First-principles data

triclinic Ge$_4$Se$_3$S (space group P-1, #2), Nb on the Ge site, ordered alloy, 2i site coordinated by 1 S and 2 Se, mean distance 2.53 Å
functional: r2SCAN+rVV10
distance from the Nb atom to its nearest neighbour, S (charge +2): 2.39 Å
displacement of the Nb atom from the lattice site (charge +2): 0.48 Å
distance from the Nb atom to its nearest neighbour, S (charge +1): 2.51 Å
displacement of the Nb atom from the lattice site (charge +1): 0.54 Å
distance from the Nb atom to its nearest neighbour, S (charge 0): 2.54 Å
displacement of the Nb atom from the lattice site (charge 0): 0.75 Å

triclinic Ge$_4$SeS$_3$ (space group P-1, #2), Nb on the Ge site, ordered-alloy cell, site 2i, S coordination number 3, mean interatomic distance to these S atoms 2.44 Å
functional: r2SCAN+rVV10
distance from the Nb atom to its nearest neighbour, S (charge -1): 2.52 Å
displacement of the Nb atom from the lattice site (charge -1): 0.82 Å
distance from the Nb atom to its nearest neighbour, S (charge -2): 2.51 Å
displacement of the Nb atom from the lattice site (charge -2): 0.84 Å